With RPBE ΔSCF on r2SCAN+rVV10 geometries, we obtain for a surface Ta atom (bonded to 5 N, and to O and N of the adsorbate; 0.2 Å below the adsorbate-free surface's top heavy atom) beside intact adsorbed N2O on distorted, bare (100) slab of cubic TaN (coverage 0.65 × 10¹⁴ cm⁻²) (remark: its lab check passed, but had no case like this; the thin slab distorts; the surface is metastable, as it has a lower form; the slab is probably too thin, so it may be 0.4 eV off; at best metastable, as a reacted form is lower) a Ta 4f7/2 chemical shift referenced to the substrate's own Ta 4f7/2 line of 0.56 eV.